| Formula | Case | Theory | Remark | Shortest bond from adsorbate Al to surface Ni [Å] | Shortest bond from adsorbate Al to surface Al [Å] | Shortest bond from adsorbate I to surface Ni [Å] | Shortest bond from adsorbate I to surface Al [Å] | Al-I bond length within the adsorbate [Å] |
|---|---|---|---|---|---|---|---|---|
| AlI3 on Al/Ni-terminated NiAl(110) with 1.2 iPr-amd nm⁻² preadsorbed | 1.64 nm² cell, iPr-amd: N,N'-diisopropylacetamidinate | rev-vdW-DF2 | a bond is so stretched that an adsorbate may be little more than its pieces; an adsorbed state may be short-lived; it may split as it lands | 2.34 | 2.92 | 2.62 | 2.97 | 2.61 |